Calculated properties

formula	symmetry	system	theory	minimum optical phonon frequency ω_min at the Γ point (imaginary modes negative) [cm-1]
zinc-blende AlP	F-43m	+2.25% biaxial strain in the (001) plane, other dimensions held	DFT (r2SCAN)	414.1